DFT results

Calculations on randomly distributed Ni vacancies in dinickel silicide (Pnma, orthorhombic) (9% of Ni sites, equivalent to 6.2 per 100 total lattice sites) with DFT (PBEsol) yield a density of 7.21 g/cm³ and a volume change from the perfect crystal with as many sites (uncertain by 0.5 points or more) of -2.4 %.
With r2SCAN+rVV10, we obtain for wurtzite AlN with 16.7% Mg and 16.7% Ge on the cation sublattice (σ = 0, single SQS configuration, Al32Mg8Ge8N48) a density of 3.695 g/cm³, an effective polar phonon frequency (perpendicular to c) of 629 cm-1 and an effective polar phonon frequency (along c) of 587 cm-1.
Calculations on P42/nmc tetragonal ZrO2, Ga on 6.25% of cation sites, compensating O vacancies on 1.56% of O sites (coherent with the (111) plane of the polar phase at -1% biaxial strain, in its own most stable orientation, one SQS supercell (Zr30Ga2O63)) with r2SCAN+rVV10 yield a density of 6.041 g/cm³ and an effective polar phonon frequency of 218 cm-1.
With r2SCAN+rVV10, we obtain for In-doped wurtzite AlN with In on 16.7% of cation sites (σ = 0, single SQS configuration, Al40In8N48) a density of 4.156 g/cm³, an effective polar phonon frequency (perpendicular to c) of 631 cm-1 and an effective polar phonon frequency (along c) of 583 cm-1.
Calculations on randomly distributed substitutional C on Si sites in cobalt disilicide (Fm-3m, cubic) (18% of Si sites, equivalent to 12.1 per 100 total lattice sites) with DFT (PBEsol) (remark: the lattice partly rebuilt itself on relaxing; not fully relaxed) yield a density of 5.23 g/cm³ and a volume change from the perfect crystal with as many sites (uncertain by 0.5 points or more) of -7.6 %.
With r2SCAN+rVV10, we obtain for wurtzite GaN with Zn on 8.33% of the cation sites and Zr on 8.33% of the cation sites ((0001) film at 0% biaxial strain, one quasi-random Ga40Zn4Zr4N48 cell) a density of 6.051 g/cm³, an effective polar phonon frequency (perpendicular to c) of 535 cm-1 and an effective polar phonon frequency (along c) of 466 cm-1.
With rev-vdW-DF2, we obtain for solid Al2(C8H20N3)H5 (C8H20N3 has SMILES CN(C)CC[N-]CCN(C)C) (P212121 molecular crystal, primitive cell of 4 formula units) a density of 1.074 g/cm³, a shortest lattice constant of 6.164 Å, a middle lattice constant of 12.646 Å and a longest lattice constant of 17.230 Å.
With DFT (PBEsol), we obtain for randomly placed P atoms on Mo sites in Mo (Im-3m) (6.0 per 100 lattice sites) a density of 10.2 g/cm³ and a volume change from the perfect crystal with as many sites (uncertain by 0.5 points or more) of -1.6 %.
Calculations on Ta39Al14N47, amorphous phase (NM calculation) with PBEsol on rescaled r2SCAN cells (remark: not checked against measurements; a learned potential made the glass) yield a density of 11.17 g/cm³.
Calculations on wurtzite AlN with La on 25% of the cation sites, with the dopants filling whole columns along c (stress-free, Al36La12N48 cell) with r2SCAN+rVV10 yield a density of 4.586 g/cm³, an effective polar phonon frequency (perpendicular to c) of 461 cm-1 and an effective polar phonon frequency (along c) of 434 cm-1.
With r2SCAN+rVV10, we obtain for monoclinic (P21/c) ZrO2 with Cr on 6.25% of the cation sites and compensating vacancies on 1.56% of the O sites (stress-free, one quasi-random Zr30Cr2O63 cell) a density of 5.721 g/cm³ and an effective polar phonon frequency of 350 cm-1.
With rev-vdW-DF2, we obtain for solid C12H26Br2GeN2 (SMILES CC1C(C)[N](C(C)(C)C)[Ge]([Br])([Br])[N]1C(C)(C)C) (molecular crystal, SG P21/c, 4 f.u./primitive cell, hypothetical packing from the Si analog, disordered structure modeled as ordered) a density of 1.675 g/cm³ and a lattice constant along the unique axis of 15.575 Å.